Simulation summary

Compound	Symmetry	Case	Functional	Average DOS within approximately ±0.2 eV of the Fermi level [states/eV per atom]
AuCuSn$_{2}$	Imm2, #44	(010)-oriented surface, 10.7-Å-thick slab	DFT-PBE	0.535
TiFe	-	thin (110)-oriented layer, approximately 8 Å thick, with Os on the outermost Fe sites	DFT-PBEsol	0.848
tetragonal tungsten disilicide	-	(001)-oriented surface, 15.6-Å-thick slab	optB88-vdW	0.355
Ge$_{2}$SiC	Pmn2$_{1}$, #31	(100)-oriented surface, 7.7-Å-thick slab	DFT-PBEsol	0.284